Computed values

| crystal | case | method | remark | standard reduction potential E° versus the standard hydrogen electrode [V] |
|---|---|---|---|---|
| aqueous half-reaction [Cu(H3SiO4)(H2O)5]⁺ + e⁻ ⇌ [Cu(H3SiO4)(H2O)] + 4 H2O | ligand, in any protonation state: silicate | ωB97M-V/C-PCM//B3LYP-D4 with no outer waters and a literature proton hydration energy | the same calculation in ωB97M-V/SMD missed its lab check | 0.62 |
| aqueous half-reaction [MoO2(OH)2(H2O)] + e⁻ ⇌ [MoO(OH)4]⁻ | - | ωB97M-V/SMD//B3LYP-D4 with no outer waters and a literature proton hydration energy | this method missed its lab check; the method's mean absolute error on like measurements is 0.49 V | 0.09 |
| aqueous half-reaction [RuF3(OH)(H2O)2] + e⁻ ⇌ [RuF3(OH)(H2O)2]⁻ | - | PBE0-D3(BJ)/SMD//B3LYP-D4 with 12 explicit outer waters | the method's mean absolute error on like measurements is 0.19 V | 0.56 |
| the aqueous half-reaction [MoO3Cl2(H2O)]²⁻ + H⁺ + e⁻ ⇌ [MoO2Cl2(OH)]²⁻ + H2O | - | r2SCAN-D4/SMD//B3LYP-D4 with 12 explicit outer waters | the method's mean absolute error on like measurements is 0.30 V | -0.38 |
| the aqueous half-reaction [Mn(OH)2(H2O)4]⁺ + e⁻ ⇌ [Mn(OH)2(H2O)4] | - | ωB97M-V/SMD//B3LYP-D4 with 12 explicit outer waters | the method's mean absolute error on like measurements is 0.19 V | 0.53 |
| aqueous half-reaction [Mn(NH3)3(H2O)3]³⁺ + e⁻ ⇌ [Mn(NH3)3(H2O)3]²⁺ | - | ωB97M-V/SMD//B3LYP-D4 with no outer waters and a literature proton hydration energy | this method missed its lab check; the method's mean absolute error on like measurements is 0.49 V | 1.59 |
| aqueous half-reaction [Cr(OH)2(H2O)4]⁺ + H⁺ + e⁻ ⇌ [Cr(OH)(H2O)4]⁺ + H2O | - | PBE0-D3(BJ)/SMD//B3LYP-D4 with 12 explicit outer waters | the method's mean absolute error on like measurements is 0.19 V | -0.26 |
| reduction half-cell [Sb(OH)4(H2O)2]⁺ + 2 e⁻ ⇌ [Sb(OH)4]⁻ + 2 H2O (aqueous) | - | DLPNO-CCSD(T)/CBS//B3LYP-D4 plus ωB97M-V/SMD solvation with no outer waters and a literature proton hydration energy | the same calculation in ωB97M-V/SMD missed its lab check; the method's mean absolute error on like measurements is 0.29 V | 0.42 |